Compound; Space group; Case; Functional; Volume [Å³ per atom]
Ta2RuPt; Cmmm; -0.8% uniaxial strain along [001]; DFT (PBEsol); 15.7